Simulation summary

tetragonal Sr<sub>2</sub>Cu<sub>4</sub>GeP<sub>3</sub> [No. 115], As on the P site (4-fold site), 1 of 12 replaced | HISS | density of states N(E) averaged over approximately E<sub>F</sub> ± 0.4 eV: 0.225 states/eV per atom
rhombohedral SrCaLa<sub>2</sub>In<sub>4</sub> [No. 166], Ga on the In site (14-fold site), 1 of 16 replaced | r²SCAN | density of states N(E) averaged over approximately E<sub>F</sub> ± 0.4 eV: 0.614 states/eV per atom
triclinic Y<sub>6</sub>Ge<sub>2</sub>Se<sub>3</sub>S [No. 2], neutral Y vacancy (next to 1 Ge, 2 S and 3 Se), calculated in a cell of 36 atoms | r²SCAN | density of states N(E) averaged over approximately E<sub>F</sub> ± 0.4 eV: 0.218 states/eV per atom
trigonal In<sub>3</sub>AlN<sub>2</sub>P<sub>2</sub> [No. 156], neutral P vacancy (next to 3 Al and 1 In), calculated in a cell of 32 atoms | MS-B86bl | density of states N(E) averaged over approximately E<sub>F</sub> ± 0.4 eV: 0.128 states/eV per atom
tetragonal Ba<sub>2</sub>Pt<sub>3</sub>AgSn<sub>4</sub> [No. 115] | r2SCAN+SOC | density of states N(E) averaged over approximately E<sub>F</sub> ± 0.4 eV: 0.472 states/eV per atom
rhombohedral Sr<sub>3</sub>Pd<sub>7</sub>In<sub>2</sub> [No. 166] | PBEsol | density of states N(E) averaged over approximately E<sub>F</sub> ± 0.4 eV: 0.429 states/eV per atom
L12 Mn<sub>3</sub>Ge [No. 221], Sn on the Mn site, 1 of 24 replaced | r2SCAN+rVV10 | density of states N(E) averaged over approximately E<sub>F</sub> ± 0.4 eV: 0.751 states/eV per atom | spin polarisation in the vicinity of the Fermi level: -23.66 % | largest atomic spin magnetic moment: 3.370 μ_B
tetragonal Ag<sub>9</sub>Ga<sub>2</sub>Sn [No. 123] | OFR2 (remark: doubtful) | density of states N(E) averaged over approximately E<sub>F</sub> ± 0.4 eV: 0.342 states/eV per atom